Within r2SCAN, tetragonal NiNb4As(101) surface (#124) (5.8 Å film) is found to have a surface energy of 2.13 J/m².
Within PBEsol, monoclinic Cs3BAs2(110) surface (#15) (6.7 Å film) is found to have a surface energy of 0.18 J/m².
Within WC, monoclinic HgAg2SiS3Se(010) surface (#8) (11.8 Å film) (remark: doubtful: it includes the strain energy of another functional's geometry) is found to have a surface energy of 0.40 J/m².
Within LDA, the (100) surface of MgAgZn2 (I-4m2) (8.2 Å film) (remark: doubtful: it includes the strain energy of another functional's geometry) is found to have a surface energy of 1.07 J/m².
The (110) surface of WPd4Au (Pmmm) (6.8 Å film) was studied in MS-PBEl (remark: doubtful: it includes the strain energy of another functional's geometry), where its surface energy equals 1.61 J/m².
hexagonal Ni2Mo(11-20) surface (#191) (10.1 Å film) was studied in EAM (force field), where its surface energy equals 1.72 J/m².
tetragonal TiZr2O6(100) surface (#136) (4.8 Å film) was studied in r2SCAN, where its surface energy equals 1.09 J/m².
Within r2SCAN, rhombohedral Ga3Ag3Mg(10-11) surface (#166) (12.6 Å film) is found to have a surface energy of 0.62 J/m².
tetragonal Ga3NbZr4(101) surface (#140) (9.4 Å film) was studied in PET-OMat-S (machine-learned potential), where its surface energy equals 1.67 J/m².
Within PET-OMAD-S (machine-learned potential), cubic Sn6GaBa2(110) surface (#225) (14.4 Å film) is found to have a surface energy of 0.40 J/m².
Within PET-OMat-S (machine-learned potential), tetragonal FeMnYSi2(100) surface (#119) (7.7 Å film) is found to have a surface energy of 1.92 J/m².
tetragonal ZnAgZr4(110) surface (#123) (9.2 Å film) was studied in r2SCAN+D3(BJ)-ATM, where its surface energy equals 1.96 J/m².
monoclinic PdPtBa2(010) surface (#11) (6.9 Å film) was studied in HSE06 (remark: doubtful: it includes the strain energy of another functional's geometry), where its surface energy equals 0.54 J/m².
rhombohedral Ni2Co2Fe(0001) surface (#166) (10.1 Å film) was studied in EAM (force field), where its surface energy equals 1.95 J/m².
Within HSE06, rhombohedral InMg5(10-10) surface (#155) (4.7 Å film) (remark: doubtful: it includes the strain energy of another functional's geometry) is found to have a surface energy of 0.76 J/m².
cubic AlRhRuTi(110) surface (#216) (8.5 Å film) was studied in HSE06 (remark: doubtful: it includes the strain energy of another functional's geometry), where its surface energy equals 2.83 J/m².